{"compound": "orthorhombic yttrium silicide Y₈Si₁₁", "space_group": "#44", "system": "dilute Ga impurity", "method": "r2SCAN", "remark": "it replaces Si; with a chemical potential of -0.2 eV for the replaced atom", "heat of solution from its element [eV]": -0.33}
{"compound": "Cr2GaC", "space_group": "P63/mmc", "system": "dilute Ba solute", "method": "r2SCAN", "remark": "it replaces Cr; with a chemical potential of -0.17 eV for the replaced atom", "heat of solution from its element [eV]": 3.30}
{"compound": "monoclinic hafnium telluride HfTe₃", "space_group": "#11", "system": "dilute Al impurity", "method": "r²SCAN+rVV10", "remark": "it replaces Hf; with a chemical potential of -2.89 eV for the replaced atom", "heat of solution from its element [eV]": 0.06}
{"compound": "L10 IrMn", "system": "dilute Mo impurity", "method": "r2SCAN", "remark": "it replaces Mn; with a chemical potential of -0.91 eV for the replaced atom", "heat of solution from its element [eV]": -0.19}